Calculated properties

r2SCAN+rVV10 predicts that AlEt3 adsorbed on bare MgO(100) (not dissociated, surface concentration 0.71E14 cm-2) has a shortest bond from adsorbate Al to surface O of 1.87 Å and a largest change in Al-C bond length on adsorption of 0.064 Å.